When the aqueous conversion of [Cu(C2H4NO2)(H2O)] (distorted T-shaped, singlet, ligand bound by 1 O on N and 1 carbonyl O, protonated at amide N) to [Cu(C2H4NO2)(H2O)] (linear, singlet, ligand bound by 1 amide N, protonated at O on N) (ligand, in any protonation state: acetohydroxamate) is calculated with LC-ωPBE-D3(BJ)/SMD//B3LYP-D4 with no outer waters (remark: not checked against measurements), the standard Gibbs energy change at 25 °C is -2.3 kJ/mol.
We ran ωB97M-V/SMD//B3LYP-D4 with no outer waters on the aqueous conversion of [In(C10H13N2O8)(H2O)] (capped trigonal prismatic, singlet, ligand bound by 2 amine N and 4 carboxyl O, protonated at carboxyl O) to [In(C10H13N2O8)(H2O)2] (capped octahedral, singlet, ligand bound by 2 amine N and 3 carboxyl O, protonated at carboxyl O) (balanced by liquid water; ligand, in any protonation state: ethylenediaminetetraacetate) (remark: not checked against measurements) and found that its standard Gibbs energy change at 25 °C is 14.9 kJ/mol.
When the aqueous conversion of [Hg(C2H3N3)2(H2O)3]²⁺ (distorted square pyramidal, singlet, ligand bound by 2 ring N, protonated at ring N ×2) to [Hg(C2H3N3)2(H2O)]²⁺ (T-shaped, singlet, ligand bound by 2 ring N, protonated at ring N ×2) (balanced by liquid water; ligand, in any protonation state: 1,2,4-triazole) is calculated with PBE0-D3(BJ)/SMD//B3LYP-D4 with no outer waters (remark: not checked against measurements; a structure keeps a stray imaginary mode), the standard Gibbs energy change at 25 °C is -10.9 kJ/mol.
We ran ωB97M-V/SMD//B3LYP-D4 with 12 explicit outer waters and a learned potential's vibrations on the aqueous conversion of [Mn(C2H3O2)(H2O)5]²⁺ (octahedral, quintet, ligand bound by 1 carboxyl O) to [Mn(C2H4O2)(OH)(H2O)4]²⁺ (octahedral, quintet, ligand bound by 1 carboxyl O, protonated at carboxyl O) (balanced by liquid water; ligand, in any protonation state: acetate) (remark: not checked against measurements; unsure by about 10 kJ/mol) and found that its standard Gibbs energy change at 25 °C is 14.0 kJ/mol.
We ran PBE0-D3(BJ)/SMD//B3LYP-D4 with no outer waters on the aqueous conversion of [MoO2(C4H4O5)(OH)(H2O)]⁻ (distorted octahedral, singlet, ligand bound by 1 alcohol O and 1 carboxyl O, protonated at carboxyl O) to [MoO2(C4H4O5)(OH)]⁻ (trigonal bipyramidal, singlet, ligand bound by 1 alcohol O and 1 carboxyl O, protonated at carboxyl O) (balanced by liquid water; ligand, in any protonation state: L-malate) (remark: not checked against measurements) and found that its standard Gibbs energy change at 25 °C is -9.0 kJ/mol.
When the aqueous conversion of [Fe(C5H11NO2S)(OH)(H2O)4]²⁺ (octahedral, sextet, ligand bound by 1 carboxyl O, protonated at amine N) to [Fe(C5H11NO2S)(OH)(H2O)2]²⁺ (octahedral, sextet, ligand bound by 1 amine N, 1 carboxyl O and 1 thioether S, protonated at carboxyl O) (balanced by liquid water; ligand, in any protonation state: L-methioninate) is calculated with PBE0-D3(BJ)/SMD//B3LYP-D4 with no outer waters (remark: not checked against measurements), the standard Gibbs energy change at 25 °C is 5.2 kJ/mol.
When the aqueous conversion of [Hf(C6H5O)(OH)(H2O)6]²⁺ (dodecahedral, singlet, ligand bound by 1 phenolic O) to [Hf(C6H5O)(OH)(H2O)5]²⁺ (pentagonal bipyramidal, singlet, ligand bound by 1 phenolic O) (balanced by liquid water; ligand, in any protonation state: phenolate) is calculated with ωB97M-V/SMD//B3LYP-D4 with no outer waters (remark: not checked against measurements), the standard Gibbs energy change at 25 °C is 9.7 kJ/mol.